- otherwise H-covered Si(001)-2×1, with one Ge atom just under the site, reaction SiHCl3(g) → SiHCl2* + Cl* (dissociative adsorption) at the two atoms of one dimer (bare Si and bare Si), 2.36 nm² cell: rev-vdW-DF2//r2SCAN+rVV10 (remark: r2SCAN+rVV10 missed its lab check on barriers) activation barrier (from the adsorbed state) 0.19 eV, transition-state energy (relative to the separated reactants) -0.16 eV, reverse barrier 2.10 eV, overall barrier (largest rise from any state to a later one) 0.19 eV